When the (101) tetragonal Mn₂BaP₂ surface [I4/mmm, tetragonal] (3.6 Å thick layer) is calculated with PBEsol, the mean distance to the nearest neighbour is 2.406 Å, the distance between the film's outermost nuclei is 2.430 Å and the shortest distance between two atoms is 2.217 Å.
When the (010) orthorhombic Nb₂AsP surface [Imm2, orthorhombic] (5.1 Å thick layer) is calculated with PBEsol, the mean distance to the nearest neighbour is 2.497 Å, the distance between the film's outermost nuclei is 3.399 Å and the shortest distance between two atoms is 2.445 Å.
When the (001) surface of Na2CuInP2 [P-4m2] (7.1 Å film) is calculated with PBE, the mean distance to the nearest neighbour is 2.766 Å, the distance between the film's outermost nuclei is 4.940 Å and the shortest distance between two atoms is 2.627 Å.
We ran PBE on a slab cut parallel to the (110) plane of WGeSi (around 9 angstroms thick, outermost germanium swapped out for platinum) and found that its mean distance to the nearest neighbour is 2.609 Å, its height between the outermost atoms is 7.458 Å and its distance from a replaced site to the nearest atom of the rest of the film is 2.688 Å.
When the (11-20) surface of WMoN2 [P3m1] (7.3 Å film) is calculated with PBE, the mean distance to the nearest neighbour is 1.991 Å, the distance between the film's outermost nuclei is 6.241 Å and the shortest distance between two atoms is 1.934 Å.
We ran PBEsol on a slab cut parallel to the (100) plane of SnGeSiN₄ (thickness: approx. 14 Å, indexing: ordered cell, substitution: Zr for outermost Sn) and found that its mean distance to the nearest neighbour is 1.806 Å, its height between the outermost atoms is 12.69 Å and its distance from a replaced site to the nearest atom of the rest of the film is 1.963 Å.
When the (0001) surface of α-quartz SiO2 [P3121] (12.7 Å film) is calculated with PBEsol, the mean distance to the nearest neighbour is 1.602 Å, the distance between the film's outermost nuclei is 11.83 Å and the shortest distance between two atoms is 1.525 Å.
We ran PBEsol on the (112̄0) rhombohedral TaTiCN surface [R3m, rhombohedral] (9.2 Å thick layer) and found that its mean distance to the nearest neighbour is 2.085 Å, its distance between the film's outermost nuclei is 7.746 Å and its shortest distance between two atoms is 1.994 Å.
We ran PBEsol on a sheet of BiSb3TeSe5 and found that its mean distance to the nearest neighbour is 2.822 Å, its height between the outermost atoms is 7.150 Å, its lattice constant a is 4.061 Å, its lattice constant b is 7.043 Å, its mean distance from Te to its 3 nearest neighbours is 3.089 Å and its mean distance from Se to its 3 nearest neighbours is 2.846 Å.
When the (100) marcasite-type copper diselenide surface (12.4 Å thick layer) is calculated with PBEsol, the mean distance to the nearest neighbour is 2.386 Å, the distance between the film's outermost nuclei is 11.81 Å and the shortest distance between two atoms is 2.355 Å.
When the (001) surface of PdSb2 [C2/c] (6.0 Å film) is calculated with PBEsol, the mean distance to the nearest neighbour is 2.667 Å, the distance between the film's outermost nuclei is 4.659 Å and the shortest distance between two atoms is 2.580 Å.
We ran PBE on the (100) surface of HfSnO4 [C2/m] (10.5 Å film) and found that its mean distance to the nearest neighbour is 2.062 Å, its distance between the film's outermost nuclei is 8.873 Å and its shortest distance between two atoms is 2.042 Å.
When the (11-20) surface of PtSeTe [P3m1] (7.8 Å film) is calculated with PBEsol, the mean distance to the nearest neighbour is 2.509 Å, the distance between the film's outermost nuclei is 5.960 Å and the shortest distance between two atoms is 2.418 Å.
We ran PBE+D3(BJ) on an ultrathin sheet of hexagonal GaInS₂ [P6₃mc, hexagonal] (1 layer thick) and found that its mean distance to the nearest neighbour is 2.447 Å, its height between the outermost atoms is 4.951 Å and its lattice constant a is 3.725 Å.
We ran PBEsol on the (111) face-centered cubic palladium surface (13.4 Å thick layer) and found that its mean distance to the nearest neighbour is 2.734 Å, its distance between the film's outermost nuclei is 11.17 Å and its shortest distance between two atoms is 2.731 Å.
We ran PBEsol on the (100) orthorhombic Si₂CGe surface [Pmn2₁, orthorhombic] (4.9 Å thick layer) and found that its mean distance to the nearest neighbour is 2.002 Å, its distance between the film's outermost nuclei is 4.461 Å and its shortest distance between two atoms is 1.814 Å.